{"formula": "alpha-calcium fluoride", "case": "vacancy–Ga complex (V_Ca–Ga_Ca), lowest-energy state along the hop path", "xc": "PBEsol", "remark": "a rival form or path lies close; not checked against measurements", "Ω_rel for q = -1 with EF at the valence-band maximum [Å^3]": 9.2, "ΔV_rel (q = -1, EF = EC) [Å^3]": -1.6}
{"formula": "wurtzite AlN", "sg": "P63mc", "case": "Be on Al's site next to C on N's site, in its lowest form at each charge", "xc": "DD-r2SCAN", "remark": "the pair may not be bound; not checked against measurements", "Ω_rel for q = -2 with EF at the valence-band maximum [Å^3]": 1.3, "ΔV_rel (q = -2, EF = EC) [Å^3]": -12.8, "dΔE_f/dε for (001) in-plane biaxial strain (positive in tension), q = -2, εF = 0 at the VBM [meV/%]": -267, "strain derivative of the defect formation energy for uniaxial stress along [100] (tensile strain positive), charge state -2, EF at the VBM, minimum over defect orientations [meV/%]": -96, "max. dE_f/dε over orientations (uniaxial stress ∥ [100], tensile ε > 0, q = -2, EF = E_VBM) [meV/%]": -93}
{"formula": "ZB indium phosphide", "case": "Hf interstitial defect (Hfᵢ), lowest-energy state along the hop path", "xc": "HSE06", "remark": "the same calculation in r2SCAN missed its lab check", "Ω_rel for q = +2 with EF at the valence-band maximum [Å^3]": 29.5, "ΔV_rel (q = +2, EF = EC) [Å^3]": 57.9}
{"formula": "cubic indium(III) oxide", "case": "Sn–Mg complex (Sn_In–Mg_In), most stable geometry for each charge state", "xc": "r²SCAN", "remark": "not checked against measurements", "Ω_rel for q = +1 with EF at the valence-band maximum [Å^3]": -6.6, "ΔV_rel (q = +1, EF = EC) [Å^3]": -1.2}
{"formula": "α-gallium nitride", "case": "P–Be complex (P_N–Be_Ga), most stable geometry for each charge state", "xc": "HSE06", "remark": "not checked against measurements", "relaxation volume in charge state 0 [Å^3]": 6.0, "rate of change of formation energy with (001) in-plane biaxial tensile strain at charge 0 [meV/%]": -92, "minimum ∂E_form/∂ε over orientations, uniaxial tension along [100] with lateral relaxation, charge state 0 [meV/%]": -42, "strain derivative of the defect formation energy for uniaxial stress along [100] (tensile strain positive), charge state 0, maximum over defect orientations [meV/%]": -26}
{"formula": "3C-gallium phosphide", "case": "vacancy–Mg complex (V_P–Mg_Ga), most stable geometry for each charge state", "xc": "r²SCAN", "remark": "not checked against measurements", "relaxation volume in charge state 0 [Å^3]": -7.1, "minimum dE_f/dε over defect orientations for biaxial tensile strain in the (001) plane, charge state 0 [meV/%]": 45, "upper bound over defect orientations of the formation energy change per unit tensile biaxial strain in the (001) plane, defect charge 0 [meV/%]": 45, "minimum ∂E_form/∂ε over orientations, uniaxial tension along [110] with lateral relaxation, charge state 0 [meV/%]": 17, "strain derivative of the defect formation energy for uniaxial stress along [110] (tensile strain positive), charge state 0, maximum over defect orientations [meV/%]": 27}
{"formula": "β-Ga2O3", "sg": "C2/m", "case": "Be on Ga's site next to F on O's site, in its lowest form at each charge", "xc": "DD-r2SCAN", "remark": "not checked against measurements", "Ω_rel for q = +1 with EF at the valence-band maximum [Å^3]": -4.3, "ΔV_rel (q = +1, EF = EC) [Å^3]": 2.8}
{"formula": "ordered Hf₀.₅Zr₀.₅O₂", "sg": "Pc", "case": "vacancy–Sc complex (V_O–Sc_Hf), ordered phase of the alloy, minimum-energy defect configuration at each q", "xc": "r²SCAN", "remark": "not checked against measurements", "Ω_rel for q = -1 with EF at the valence-band maximum [Å^3]": -1.3, "ΔV_rel (q = -1, EF = EC) [Å^3]": -3.4, "dΔE_f/dε for (001) in-plane biaxial strain (positive in tension), q = -1, εF = 0 at the VBM [meV/%]": 6, "strain derivative of the defect formation energy under uniaxial tension along [100], charge state -1, Fermi level at the VBM [meV/%]": 28}
{"formula": "CuAu-I ordered InGaAs2", "sg": "P-4m2", "case": "Fe on Ga's site, an ordered alloy, in its lowest form at each charge", "xc": "HSE06", "remark": "not checked against measurements", "Ω_rel for q = -1 with EF at the valence-band maximum [Å^3]": 0.5, "ΔV_rel (q = -1, EF = EC) [Å^3]": -16.2, "dΔE_f/dε for (001) in-plane biaxial strain (positive in tension), q = -1, εF = 0 at the VBM [meV/%]": 11, "slope of defect formation energy vs. tensile strain, uniaxial stress loading along tetragonal [100], charge -1, Fermi level at VBM [meV/%]": 5}
{"formula": "titanium trialuminide", "sg": "I4/mmm", "case": "diffusion of interstitial I, highest transition state on the 3D diffusion pathway, I neighbors Al ×5 and Ti ×4, host Al moved off-lattice, with I dislodging one Al and taking its place in the equilibrium geometry", "xc": "r²SCAN", "remark": "rough, from a coarse k-mesh", "defect relaxation volume [Å^3]": 35.9}
{"formula": "4H-silicon carbide", "sg": "P6₃mc", "case": "Sc–Be complex (Sc_Si–Be_Si), most stable geometry for each charge state", "xc": "r²SCAN", "remark": "not checked against measurements", "Ω_rel for q = -2 with EF at the valence-band maximum [Å^3]": 7.8, "ΔV_rel (q = -2, EF = EC) [Å^3]": 7.1, "dΔE_f/dε for (001) in-plane biaxial strain (positive in tension), q = -2, εF = 0 at the VBM [meV/%]": -231, "strain derivative of the defect formation energy for uniaxial stress along [100] (tensile strain positive), charge state -2, EF at the VBM, minimum over defect orientations [meV/%]": -92, "max. dE_f/dε over orientations (uniaxial stress ∥ [100], tensile ε > 0, q = -2, EF = E_VBM) [meV/%]": -92}
{"formula": "HfO2", "sg": "Pca21", "case": "La on Hf's site next to interstitial H, in its lowest form at each charge", "xc": "DD-r2SCAN", "remark": "not checked against measurements", "Ω_rel for q = -2 with EF at the valence-band maximum [Å^3]": 16.5, "ΔV_rel (q = -2, EF = EC) [Å^3]": 12.9, "dΔE_f/dε for (001) in-plane biaxial strain (positive in tension), q = -2, εF = 0 at the VBM [meV/%]": -241, "strain derivative of the defect formation energy under uniaxial tension along [100], charge state -2, Fermi level at the VBM [meV/%]": -44}